DFT results

crystal; system; functional; remark; result
nickel–technetium neutral-atom pair in isolation; lowest electronic state found, relative to the separate atoms; scalar-relativistic PBE0; not checked against measurements; "interaction energy (1.3 Å apart) 23.16 eV; interaction energy (1.4 Å apart) 13.44 eV; interaction energy (1.5 Å apart) 7.481 eV; interaction energy (1.6 Å apart) 3.667 eV; interaction energy (1.8 Å apart) -0.415 eV; interaction energy (2 Å apart) -1.731 eV"
oxygen–ruthenium neutral-atom pair in isolation; lowest electronic state found, relative to the separate atoms; scalar-relativistic CCSD(T); not checked against measurements; "interaction energy (0.7 Å apart) 207.3 eV; interaction energy (0.8 Å apart) 112.1 eV; interaction energy (0.9 Å apart) 60.95 eV; interaction energy (1 Å apart) 32.49 eV; interaction energy (1.1 Å apart) 16.07 eV; interaction energy (1.2 Å apart) 6.423 eV"
an isolated pair of neutral Co and Lu atoms; lowest electronic state found, relative to the separate atoms; scalar-relativistic CCSD(T); "not checked against measurements; less sure, as one determinant describes the pair poorly"; "interaction energy (1.4 Å apart) 12.24 eV; interaction energy (1.5 Å apart) 6.046 eV"
selenium–barium neutral-atom pair in isolation; lowest electronic state found, relative to the separate atoms; scalar-relativistic PBE0; not checked against measurements; "interaction energy (0.7 Å apart) 920.3 eV; interaction energy (0.8 Å apart) 557.2 eV; interaction energy (0.9 Å apart) 350.8 eV; interaction energy (1 Å apart) 230.9 eV; interaction energy (1.1 Å apart) 156.4 eV; interaction energy (1.2 Å apart) 107.3 eV"
rubidium–xenon neutral-atom pair in isolation; lowest electronic state found, relative to the separate atoms; scalar-relativistic ωB97M-V; not checked against measurements; "interaction energy (3.5 Å apart) 0.128 eV; interaction energy (3.75 Å apart) 0.067 eV; interaction energy (4 Å apart) 0.039 eV"
an isolated pair of neutral Ne and Ir atoms; lowest electronic state found, relative to the separate atoms; scalar-relativistic MP2; "not checked against measurements; lacks spin-orbit coupling, which matters here"; "interaction energy (1.8 Å apart) 2.713 eV; interaction energy (2 Å apart) 1.265 eV; interaction energy (2.4 Å apart) 0.364 eV; interaction energy (2.6 Å apart) 0.213 eV; interaction energy (2.8 Å apart) 0.128 eV"
bromine–osmium neutral-atom pair in isolation; lowest electronic state found, relative to the separate atoms; scalar-relativistic r2SCAN; not checked against measurements; "interaction energy (0.35 Å apart) 9071.4 eV; interaction energy (0.4 Å apart) 6218.6 eV; interaction energy (0.45 Å apart) 4388.7 eV; interaction energy (0.5 Å apart) 3134.5 eV; interaction energy (0.6 Å apart) 1639.4 eV; interaction energy (0.7 Å apart) 922.0 eV"
an isolated pair of neutral Be and Sc atoms; lowest electronic state found, relative to the separate atoms; scalar-relativistic CCSD(T); not checked against measurements; "interaction energy (1.5 Å apart) 4.772 eV; interaction energy (1.6 Å apart) 3.773 eV; interaction energy (2 Å apart) 1.033 eV"
sodium–cesium neutral-atom pair in isolation; lowest electronic state found, relative to the separate atoms; scalar-relativistic Hartree-Fock; not checked against measurements; "interaction energy (1.2 Å apart) 55.18 eV; interaction energy (1.3 Å apart) 40.44 eV; interaction energy (1.4 Å apart) 30.01 eV; interaction energy (1.5 Å apart) 22.35 eV; interaction energy (1.6 Å apart) 16.65 eV; interaction energy (1.8 Å apart) 9.308 eV"
germanium–yttrium neutral-atom pair in isolation; lowest electronic state found, relative to the separate atoms; scalar-relativistic Hartree-Fock; not checked against measurements; "interaction energy (0.3 Å apart) 8015.9 eV; interaction energy (0.35 Å apart) 5413.0 eV; interaction energy (0.4 Å apart) 3762.9 eV; interaction energy (0.45 Å apart) 2683.7 eV; interaction energy (0.5 Å apart) 1980.7 eV; interaction energy (0.6 Å apart) 1092.0 eV"
silicon–xenon neutral-atom pair in isolation; lowest electronic state found, relative to the separate atoms; scalar-relativistic LDA; not checked against measurements; "interaction energy (0.6 Å apart) 832.0 eV; interaction energy (0.7 Å apart) 507.6 eV; interaction energy (0.8 Å apart) 317.7 eV; interaction energy (0.9 Å apart) 208.5 eV; interaction energy (1 Å apart) 142.5 eV; interaction energy (1.1 Å apart) 99.92 eV"
cesium–platinum neutral-atom pair in isolation; lowest electronic state found, relative to the separate atoms; scalar-relativistic LDA; not checked against measurements; "interaction energy (0.9 Å apart) 541.0 eV; interaction energy (1 Å apart) 338.1 eV; interaction energy (1.1 Å apart) 212.0 eV"